Computed values

- Mg2Pb2Se3Te (P1), neutral Se interstitial, 32-atom cell: HSE06 hybrid DFT calculated largest spacing between adjacent energy levels near the Fermi level 1.742 eV, calculated HOMO-LUMO energy gap ΔE_HL 1.742 eV
- GaPdNb (I4mm): HISS calculated bandgap energy 0.00 eV
- PbCdSn2Te4 (P-1), Bi substituting for Sn, 1 in 8: HSE06 hybrid DFT (remark: doubtful: the cells may differ in a second way, such as a distortion that only some of them made, so their differences needn't come from the stated change) calculated largest spacing between adjacent energy levels near the Fermi level 0.268 eV
- Sr₂N₂I (C2/c), phosphorus at the nitrogen position, sublattice concentration 1/12: DFT-LDA (remark: doubtful: it includes the strain energy of another functional's geometry) substitution energy 0.84 eV
- Mg2CdZn2Se5 (I-4m2), neutral Se vacancy (next to 2 Cd and 2 Zn), 30-atom cell, from the pure elements: OFR2 (remark: doubtful: it includes the strain energy of another functional's geometry) E_form 3.03 eV
- Zr5TiN6 (P-3m1), neutral N vacancy (site 2 of 3), 36-atom cell: r2SCAN+rVV10 N(E) within ~0.4 eV of E_F 0.355 states/eV per atom
- GaIn₄Te₃Se₂ (11-20) (R-3m), 6.3 Å thin film: r2SCAN meta-GGA mean nearest-neighbour distance 2.797 Å, film thickness measured between the outermost atomic centers 4.939 Å, shortest nearest-neighbor distance 2.591 Å
- InBa₂O₃F (100) (P4/nmm), 10.4 Å thin film: r2SCAN meta-GGA electron affinity (EA) 2.21 eV
- ZrS₂Br₂, 2D slab: DFT-LDA valence band maximum below the vacuum level 6.34 eV
- BaY2S3 (P-3m1): optPBE-vdW N(E) within ~0.2 eV of E_F 0.396 states/eV per atom
- Sn₄Au₂Pd (010) (C2/m), 8.3 Å thin film: r2SCAN+SOC electron work function 4.46 eV
- SnCd₂SiAs₄ (100) (I-4), 14.9 Å thin film: HSE06 hybrid DFT electron affinity (EA) 3.72 eV